DFT-HSE06 run on Cu₅Si₁₀GeP₁₄ (#8) finished: calculated widest DOS gap near the Fermi level E_F = 0.517 eV, calculated energy separation between the highest filled and lowest empty states = 0.000 eV
DFT-r2SCAN run on Ga6Se5S, Te substituting for Se (site 4 of 5) in a sheet, 1 in 15 (remark: doubtful) finished: ionization potential = 6.10 eV
SOGGA run on CuFeSb (R3m), (11-20) surface, 6.1 Å film (remark: doubtful: the cells may differ in a second way, such as a distortion that only some of them made, so their differences needn't come from the stated change) finished: magnetization M = 0.85 μB per atom
vdW-DF2 run on Mg2SeI2, sheet finished: ionization potential = 6.44 eV
DFT-PBEsol run on Hf₃N (#167) finished: density of states N(E) averaged over approximately E_F ± 0.2 eV = 0.693 states/eV per atom, VRH shear modulus G = 86.07 GPa, Young's modulus (Voigt–Reuss–Hill average) = 218.9 GPa, C11 = 269.4 GPa, C12 = 105.9 GPa, C13 = 105.8 GPa
DFT-PBEsol run on ordered InAs₀.₂Sb₀.₈ (#12), neutral In-on-Sb antisite (site 1 of 2), 30-atom simulation cell finished: density of states N(E) averaged over approximately E_F ± 0.4 eV = 0.517 states/eV per atom
MACE-MPA-0 (machine-learned potential) run on SnNiPd (#189) finished: K_0 = 140 GPa
r²SCAN+D3(BJ) run on Sn₃La₆O₂(101) slab (#139), 4.8 Å thick finished: calculated band-gap energy = 0.00 eV
DFT-PBEsol run on cuprous oxide (Cu₂O) (#224), Na replacing Cu, 1-in-16 replacement finished: substitution energy = -1.30 eV
DFT-HSE06 run on Ag₃Y₃Si₂Ge(101̄0) slab (#189), 18.1 Å thick finished: density of states N(E) averaged over approximately E_F ± 0.2 eV = 0.108 states/eV per atom
GAM run on AlPtCoMn(110) slab (#216), 8.4 Å thick finished: magnetization M = 1.36 μB per atom
DFT-r2SCAN run on Au₂Mg₂Ca (#10), Pd replacing Au, 1-in-12 replacement finished: substitution energy = 0.04 eV
DFT-r2SCAN run on Zn₅MgSeTe₅ (#156), Au replacing Mg, 1-in-4 replacement finished: lattice parameter a = 4.308 Å, lattice parameter c = 21.03 Å, average distance from the impurity site to the 4 nearest atoms = 2.657 Å, volume change per atom = -0.308 %
r²SCAN+rVV10 run on VZr₄CN₄ (#107) (remark: doubtful: it includes the strain energy of another functional's geometry) finished: ΔH_f = -1.67 eV per atom
PET-OMat-S (machine-learned potential) run on Ag₂SiSe₃ (#14) finished: VRH shear modulus G = 11.95 GPa, Young's modulus (Voigt–Reuss–Hill average) = 31.51 GPa, Poisson's ratio (Hill) = 0.319, longitudinal sound speed in the polycrystalline material = 2.912 km/s, aggregate shear-wave velocity V_S = 1.503 km/s, Debye temperature Θ_D from the average sound velocity = 171.0 K
PET-MAD-S 1.6 (machine-learned potential) run on HfSrB₂C₂ (#164) finished: volume = 10.4 Å3/atom
DFT-HSE06 run on Cu₂Sc₆O (#14), Fe replacing Cu, 1-in-8 replacement finished: calculated energy separation between the highest filled and lowest empty states = 0.000 eV
MACE-MPA-0 (machine-learned potential) run on Mo₅Sc(100) slab (#12), 14.3 Å thick finished: γ_surf = 3.13 J m-2
DFT-HSE06 run on H4Mn2P2SO9 (P1), middle pair (remark: not the ground state; doubtful: it includes the strain energy of another functional's geometry) finished: defect pairing energy (negative when pairing is favourable) = 0.210 eV
DFT-r2SCAN run on Al₂Zn₂La (#139), neutral La self-interstitial, 25-atom supercell, elemental reference states (remark: doubtful: it includes the strain energy of another functional's geometry) finished: energy of formation = 6.51 eV
vdW-DF2 run on Ti₂HfC₂N (#156), neutral N-on-C antisite (next to 6 Ti), 54-atom simulation cell finished: density of states N(E) averaged over approximately E_F ± 0.4 eV = 0.251 states/eV per atom
MACE-MPA-0 (machine-learned potential) run on ordered Zn₀.₅Cd₁.₅As₂O₇ (#1) finished: ΔH_f = -1.41 eV per atom
mTASK run on TiP2O6F2 (P-3m1), sheet, 2 layers finished: calculated minimum vertical band gap = 3.631 eV
MS-PBEl run on Zn₆HfSc₂(101̄0) slab (#191), 19.3 Å thick finished: workfunction = 4.06 eV